[PBEsol ΔSCF on r²SCAN+rVV10 geometries] (101) surface of α-cristobalite SiO2 with Si-CH3 groups at a coverage of 4.9 nm⁻², O atom (in O4Ru; bonded to Ru, and to C of the surface) of reacted RuO4 (turned into CH3O4Ru (with CH3 from the slab, on Si)), adsorbed at an areal density of 0.61/nm² (remark: its lab check passed, but had no case like this; other products may be lower; less sure, as electrons probably drifted into a level that the hole pulls down): core-level O 1s binding energy (from the vacuum level of the adsorbate-free surface, calibrated to one measured line) = 537.75 eV, core-level O 1s binding-energy shift (relative to the substrate's own line) = 0.95 eV
[r²SCAN ΔSCF on r²SCAN+rVV10 geometries] amorphous HfO2 with 6.7 OH per nm², O atom (in C7H12HfNO; bonded to H and Hf, and to Hf of the surface) of the adsorbed product of the step O-Hf(C5H5)(NMe2)2* + H2O → O-Hf(C5H5)(NMe2)(OH)* + HNMe2 (earlier: HfCp(NMe2)3 binds at O-H and loses NMe2 as HNMe2), coverage 0.84 per nm² (remark: its lab check passed, but had no case like this; one small patch, and a learned potential made the glass; the product may have lower forms): core-level O 1s binding energy (from the vacuum level of the adsorbate-free surface, calibrated to one measured line) = 536.36 eV, core-level O 1s binding-energy shift (relative to the substrate's own line) = 2.01 eV, initial-state part of the O 1s shift (relative to the substrate's own line) = 0.93 eV, final-state (screening) part of the O 1s shift (relative to the substrate's own line) = 1.08 eV